At the HSE level, the (110) surface of Mg5Au4Ge in P4/mmm (9.2 Å film) shows an electron work function of 3.97 eV.

According to LDA, cubic ZrN(001) (15.9 Å slab) has an electron work function of 2.48 eV. Measurements on ZrN (Fm-3m) find a work function of 3.9 eV.

According to LDA, PtNiCu₃(110) in Imm2, orthorhombic (8.4 Å slab) has an electron work function of 5.45 eV.

According to r2SCAN+rVV10, Sn substituting for Rh in a sheet of RhSbS3 (1 in 8) (remark: doubtful) has an electron work function of 5.05 eV.

According to PBEsol+SOC, a (100) film of Ir₄Al (approx. thickness: 9 Å, orientation: {310} (parent cubic basis), substitution: Co for outermost Ir) has an electron work function of 4.70 eV.

At the GGA-PBEsol level, CoNiCu(100) in P4/nmm, tetragonal (3.7 Å slab) shows an electron work function of 4.52 eV.

According to r2SCAN+rVV10, Co₂NiSi₃(10-10) in P-3m1, trigonal (13.5 Å slab) has an electron work function of 5.03 eV.

At the GGA-PBEsol level, HfNbMn₂(110) in P4/mmm, tetragonal (4.3 Å slab) shows an electron work function of 4.18 eV.

At the LDA level, a (001) film of YMnGe (around 14 Å in thickness, indices relative to the ordered structure's axes) shows an electron work function of 3.08 eV.

According to r2SCAN+SOC, YPt₅Al₂(100) in I4/mmm, tetragonal (6.1 Å slab) has an electron work function of 4.41 eV.

According to r²SCAN, IrB₃(11-20) in P-6m2, hexagonal (8.7 Å slab) has an electron work function of 5.55 eV.

According to HSE, Pd₃ZnIn₂(101) in P4/mmm, tetragonal (6.0 Å slab) has an electron work function of 4.23 eV.

According to r2SCAN+SOC, TaPd₃(001) in Pmmn, orthorhombic (14.5 Å slab) has an electron work function of 4.77 eV.

According to vdW-DF2, TiNbGe(100) in I4/mmm, tetragonal (11.2 Å slab) has an electron work function of 4.34 eV.

At the HSEsol level, AuSn(001) in Pnma, orthorhombic (5.6 Å slab) (remark: doubtful) shows an electron work function of 4.43 eV.

According to r²SCAN, Hf₃ZrC₂Sn₂(11-20) in P3m1, trigonal (5.0 Å slab) has an electron work function of 3.40 eV.

At the HSE12s+SOC level, NbMoO₄(100) in I-4m2, tetragonal (6.0 Å slab) shows an electron work function of 3.86 eV.

At the SOGGA level, a (110) film of TiTa₂Ru₄Al (thickness ≈ 9 Å) shows an electron work function of 4.60 eV.

At the GGA-PBEsol level, CaPd₄Bi₂(100) in P4₂/mnm, tetragonal (8.0 Å slab) shows an electron work function of 3.52 eV.

According to HSE, the (001) surface of Ag5In2Sn2 in P-1 (11.2 Å film) (remark: doubtful) has an electron work function of 3.99 eV.

At the GGA-PBEsol level, SrAg₄Ge₂(100) in Cmmm, orthorhombic (8.8 Å slab) shows an electron work function of 3.89 eV.

According to HSEsol, SrY₄Se₅(100) in C2/m, monoclinic (11.8 Å slab) has an electron work function of 3.24 eV.

According to BEEF-vdW, Zr₈Au(100) in I4/mmm, tetragonal (14.3 Å slab) has an electron work function of 3.58 eV.

At the r²SCAN level, the (311) surface of L12 Ni3Ge in Pm-3m (5.3 Å film) shows an electron work function of 4.60 eV.

At the GGA-PBEsol level, a neutral vacant As site (Va_As) in a sheet of SiAsS (36 atoms/cell) shows an electron work function of 4.82 eV.

At the vdW-DF-cx level, WSi₂C₃(010) in Imm2, orthorhombic (19.1 Å slab) shows an electron work function of 5.39 eV.

At the LDA level, CeIr₂Sn₂(100) in P4/nmm, tetragonal (8.8 Å slab) shows an electron work function of 4.39 eV.

According to r²SCAN, the (101) surface of RhAuIn4 in P4/mmm (14.8 Å film) has an electron work function of 4.16 eV.

At the GGA-PBEsol level, PdCo₃SiGe₃(010) in Cm, monoclinic (3.6 Å slab) (remark: doubtful: this method may have relaxed the cell to another structure than the given one) shows an electron work function of 4.74 eV.

At the GGA-PBEsol level, Ta₂WGe₆(001) in C222, orthorhombic (6.7 Å slab) shows an electron work function of 4.28 eV.

At the r²SCAN level, W₃MoC₄(100) in Imm2, orthorhombic (7.2 Å slab) shows an electron work function of 4.59 eV.

At the r2SCAN+SOC level, AuAl(100) in Pnma, orthorhombic (6.2 Å slab) shows an electron work function of 4.43 eV.